{"compound": "cubic Co7Ni", "space_group": "Fm-3m", "method": "r2SCAN+SOC", "N(E) within ~0.4 eV of E_F [states/eV per atom]": 0.873, "largest atomic spin magnetic moment [μB]": 1.910, "largest absolute orbital contribution to an atom's magnetic moment [μB]": 0.073}
{"compound": "(100)-oriented monoclinic Y2Cu2O5 surface", "space_group": "C2/m", "system": "22.9 Å slab", "method": "r2SCAN+D3(BJ)", "E_vac − E_F [eV]": 4.9}
{"compound": "YZn2Ga2", "space_group": "I4/mmm", "system": "(100) surface, 12.1 Å film", "method": "HSE06", "N(E) within ~0.2 eV of E_F [states/eV per atom]": 0.296}
{"compound": "K4Li3AgTi2S8", "space_group": "P1", "method": "r²SCAN", "formation energy from the elements [eV/atom]": -1.4}
{"compound": "monoclinic MnAuO3", "space_group": "P2_1/m", "method": "r²SCAN", "remark": "not the ground state", "directional harmonic mean hole mass ⟨1/m_h*⟩⁻¹ [mₑ]": 2.157, "largest atomic spin magnetic moment [μB]": 3.387}
{"compound": "monoclinic AgCu2O4", "space_group": "C2/c", "system": "Pt_{Cu} center, 1 in every 8 substituted", "method": "r2SCAN+SOC", "remark": "doubtful: it includes the strain energy of another functional's geometry", "substitutional energy [eV]": -0.1}
{"compound": "SnHg3Mg4S6Te2", "space_group": "I4mm", "method": "GGA-PBEsol", "N(E) within ~0.4 eV of E_F [states/eV per atom]": 0.159, "mixing enthalpy with respect to P4mm Hg2Mg2S3Te and P4mm Sn2Mg2S3Te [meV atom⁻¹]": 18.16}
{"compound": "orthorhombic Pd14BiPbAs4", "space_group": "Cmmm", "method": "GGA-PBEsol", "ρ_calc [g/cm³]": 11.08, "mean nearest-neighbour (NN) spacing [Å]": 2.561, "a-axis length [Å]": 5.731, "lattice constant b [Å]": 20.06, "c-axis lattice parameter [Å]": 5.750, "mean bond length at the Bi site for 12-fold coordination [Å]": 2.902}
{"compound": "Sc2CoAl4Ge2", "space_group": "I4/mmm", "method": "LDA", "calculated E_g [eV]": 0.0}
{"compound": "rhombohedral LaYGeSe", "space_group": "R3m", "system": "neutral Vac_{Se} center, calculated in a cell of 28 atoms", "method": "r²SCAN", "N(E) within ~0.4 eV of E_F [states/eV per atom]": 0.293}
{"compound": "(100)-oriented orthorhombic Mg3Y2Co2 surface", "space_group": "Cmmm", "system": "3.7 Å slab", "method": "HSE06", "calculated E_g [eV]": 0.0}
{"compound": "Cd2ZnSSe2", "space_group": "P3m1", "system": "(11-20) surface, 6.2 Å film", "method": "HSE06", "conduction band minimum below the vacuum level [eV]": 3.7}